Simulation summary

Calculations on Sr on Hf's site next to a vacancy of O in HfO2 (space group Pca21) (charge +1, spin 1/2, on the O site with 3 Hf at a mean 2.10 Å, about C1 symmetry, nucleus: O with 3 Hf at 2.07 to 2.81 Å, 1 O at 2.19 Å and 1 Sr at 2.67 Å, with the most spin) with r2SCAN on HSE06 geometries (remark: this charge is never the stable one; the electron may be partly the host's own) yield a quadrupole coupling eQVzz/h of ¹⁷O of -8.07 MHz and a net spin on the atom (in its Voronoi cell) of 0.485 electrons.